DFT results

1. Ag3Al6AuSr2 [P-6m2]: HSE06 calculated electronic band gap 0.00 eV
2. spinel nickel germanate, 12 GPa: r2SCAN calculated electronic band gap 2.24 eV
3. zinc-blende boron phosphide: evGW0@PBEsol calculated electronic band gap 2.04 eV; vs experiment: band gap = 2.1 eV
4. CaZn3Se4 [R3m]: HSE06 calculated electronic band gap 2.25 eV